DFT results

Hf10CuC8S4 (P2/m) by DFT (r2SCAN) => G-modulus 102 GPa, E 253 GPa
V2WO6 (P42/mnm) by r²SCAN+U => G-modulus 100 GPa, E 261 GPa
CaLa2SnO6 (P2_1/c) by r²SCAN+rVV10 => G-modulus 65 GPa, E 171 GPa
MnTi2O4 spinel by DFT (r2SCAN) => G-modulus 46 GPa, E 127 GPa
KTl3F4 (P4/nmm) by r²SCAN+rVV10 => G-modulus 6 GPa, E 16 GPa
Ba8Zr3Ta4O24 (R-3m) by DFT (r2SCAN) => G-modulus 58 GPa, E 151 GPa
SnV2I6 (P-31m) by r²SCAN+rVV10 => G-modulus 9 GPa, E 23 GPa
TiTc (Pm-3m) by DFT (r2SCAN) => G-modulus 74 GPa, E 200 GPa
BaSc8As4Se6 (P2/m) by DFT (r2SCAN) => G-modulus 41 GPa, E 102 GPa
Tl3ScIn2Se6 (C2/m) by r²SCAN+rVV10 => G-modulus 23 GPa, E 60 GPa
HfV3OF17 (Pc) by r²SCAN+U+rVV10 => G-modulus 15 GPa, E 37 GPa
ordered Mg0.25Zn0.75Te (I-42m) by DFT (r2SCAN) => G-modulus 21 GPa, E 55 GPa
CdBe3Te4 (I-42m) by r²SCAN+rVV10 => G-modulus 31 GPa, E 78 GPa
Fe8B2Sb (P422) by DFT (r2SCAN) => G-modulus 41 GPa, E 113 GPa
CaNiSb (Pnma) by DFT (r2SCAN) => G-modulus 45 GPa, E 113 GPa
rock-salt AlN by DFT (r2SCAN) => G-modulus 240 GPa, E 558 GPa; vs observed: AlN (P63mc): shear modulus = 130.8 GPa, Young's modulus = 310 GPa (ceramic, 99.8% pure)
Fe5Ga2Si (I4/mmm) by DFT (r2SCAN) => G-modulus 73 GPa, E 190 GPa
Ba3O2(O2) (I4/mmm) by DFT (r2SCAN) => G-modulus 35 GPa, E 89 GPa
cubic ZrW2O8 (P2_13) by r²SCAN+rVV10 => G-modulus 31 GPa, E 85 GPa
LiCa2Mg2AlN4 (C2/m) by DFT (r2SCAN) => G-modulus 86 GPa, E 205 GPa
Ag4Co3ReTe16 (P-1) by r²SCAN+rVV10 => G-modulus 35 GPa, E 88 GPa
K4Na4Tl3InAl4F24 (P-43m) by r²SCAN+rVV10 => G-modulus 28 GPa, E 73 GPa
Ba2SrH6 (P-62m) by DFT (r2SCAN) => G-modulus 25 GPa, E 61 GPa
In2AsSe (P-3m1) by r²SCAN+rVV10 => G-modulus 18 GPa, E 47 GPa
Ca2La3Ge3 (P6_3/mcm) by DFT (r2SCAN) => G-modulus 32 GPa, E 80 GPa
NiAu2Tl3In3 (P-62m) by DFT (PBEsol) => G-modulus 12 GPa, E 35 GPa
NaSrCaNF2 (P3m1) by DFT (r2SCAN) => G-modulus 36 GPa, E 90 GPa
BaGeF6 (R-3) by r²SCAN+rVV10 => G-modulus 31 GPa, E 78 GPa
SrCa2SiO5 (I4/mcm) by DFT (PBEsol) => G-modulus 66 GPa, E 163 GPa
YNb3O6 (Cm) by DFT (PBEsol) => G-modulus 105 GPa, E 261 GPa
PrPdSb (P6_3/mmc) by DFT (r2SCAN) => G-modulus 35 GPa, E 94 GPa
Ag4Zn3 (I4/mmm) by DFT (r2SCAN) => G-modulus 29 GPa, E 80 GPa